Simulation summary

DFT-r2SCAN predicts that LaY3O (P4/mmm) has a formation energy from the elements of -1.2 eV/atom.